Calculated properties

Formula & Symmetry & Functional & Result \\
\hline
Ba3CaGe2 & Ibam & r²SCAN & calculated smallest direct band-gap energy Eg,dir 0.17 eV \\
orthorhombic Sc5Pd2 & Cccm & r²SCAN & ε1 at 633 nm -3.1; imaginary permittivity ε″ at 633 nm 17 \\
monoclinic Sr2Mn3(HPO4)2(PO4)2 & P21/c & r²SCAN+U & calculated electronic band gap 4.20 eV \\
orthorhombic LaAgSe2 & P212121 & r²SCAN+rVV10 & hole effective mass along [010] 0.61 m_e; mh* along c 0.82 m_e; effective mass of holes in the a direction 0.99 m_e \\
orthorhombic BaCaSn & Pnma & r²SCAN & mean atoms-in-molecules (AIM) basin volume for Ba 33.5 Å³; mean atoms-in-molecules (AIM) basin volume for Ca 17.7 Å³; mean atoms-in-molecules (AIM) basin volume for Sn 63.3 Å³ \\
SiAsSe3 & R-3 & r²SCAN + SOC & spin-splitting energy ΔE (VB) 0.00 meV; valence-band spin-splitting coefficient α 0.00 eV Å; spin-orbit-induced spin splitting in the conduction band 0.00 meV; coefficient α of the linear-in-k spin splitting in the conduction band 0.00 eV Å \\
trigonal CeHIBr & P-3m1 & r²SCAN+rVV10 & cerium site moment 0.94 Bohr magnetons \\
orthorhombic Y2Rh2Al & Immm & r²SCAN & Y 4d PDOS per atom integrated over occupied states 1.9; Y 4d-band center vs. EF (occupied states) -2.45 eV; Rh 4d PDOS per atom integrated over occupied states 8.5; Rh 4d-band center vs. EF (occupied states) -2.65 eV; Al 3p PDOS per atom integrated over occupied states 2.1; Al 3p-band center vs. EF (occupied states) -3.01 eV \\